Computed values

| compound | space group | case | functional | electric field gradient Vzz at the Li site [10²¹ V/m²] | Li quadrupolar asymmetry parameter ηQ | ⁷Li QCC [MHz] | pure quadrupole resonance frequency of ⁷Li [MHz] |
|---|---|---|---|---|---|---|---|
| LiYMo3O8 | P3m1, No. 156 | element: Li | LDA | -0.199 | 0.00 | 0.193 | 0.096 |